formula, space group, method, remark, result
GaTi3N2, P63/mmc, DFT-r2SCAN, the crystal is unstable, energy given off on taking up solid Al 0.30 eV per Al atom
trirutile-type nickel(II) antimonate, -, DFT-r2SCAN, -, energy given off on taking up solid Al 5.19 eV per Al atom; mass that the first step takes up as Al 9.0 %
tr6-calcium disilicide, -, DFT-r2SCAN, -, energy given off on taking up solid Al 0.24 eV per Al atom; mass that the first step takes up as Al 56.1 %
Pt3Al, Pm-3m, DFT-r2SCAN, the crystal is unstable, energy given off on taking up solid Al 2.40 eV per Al atom
monoclinic BaMg3Ge2, C2/m, DFT-r2SCAN, the crystal is unstable, energy given off on taking up solid Al 0.46 eV per Al atom
hexagonal ErScIn, P6_3/mmc, DFT-r2SCAN, -, energy given off on taking up solid Al 0.96 eV per Al atom; mass that the first step takes up as Al 1.4 %
cubic La6In2C, Fm-3m, DFT-r2SCAN, the crystal is unstable, energy given off on taking up solid Al 0.90 eV per Al atom
tetragonal ZrCu2Al5, I4/mmm, DFT-r2SCAN, the crystal is unstable, energy given off on taking up solid Al 0.19 eV per Al atom
Sc5Co2In4, Pbam, DFT-r2SCAN, the crystal is unstable, energy given off on taking up solid Al 0.98 eV per Al atom
monoclinic Y2Cr2C3, C2/m, DFT-r2SCAN, -, energy given off on taking up solid Al 0.57 eV per Al atom; mass that the first step takes up as Al 11.3 %
hexagonal BaAlGe, P-6m2, DFT-r2SCAN, -, energy given off on taking up solid Al 0.11 eV per Al atom; mass that the first step takes up as Al 22.8 %
tetragonal Nb4O5, P4_2/nmc, DFT-r2SCAN, the crystal is unstable, energy given off on taking up solid Al 2.37 eV per Al atom